Calculations on MgCdSSe (space group Pmm2) with r2SCAN yield a lowest Γ-point phonon frequency excluding acoustic modes (imaginary reported as negative) of 66.43 cm^-1, a κl,avg (300 K) of 9.772 W/(m K) and an orientation-averaged phonon thermal conductivity at 300 K for isotopically pure material of 10.16 W/(m K).
Calculations on PbSe2 (lead diselenide) (space group I4/mcm) (+1.5% biaxial strain in the (001) plane) with r2SCAN yield a strain energy per atom of 3.643 meV per atom and an average of the two in-plane principal stresses (tension taken as positive) of 1.422 GPa.